Calculated properties

We ran r2SCAN with semicore states on an O atom (bonded to 1 In, 1 Ga and 1 Zn at 1.83 to 2.06 Å) in amorphous InGaZnO4 (cooled at 3 K/ps) (defect-free, quenched sample 5) (remark: such values missed their lab check; a learned potential made the glass) and found that its ¹⁷O quadrupolar coupling constant C_Q is 5.02 MHz.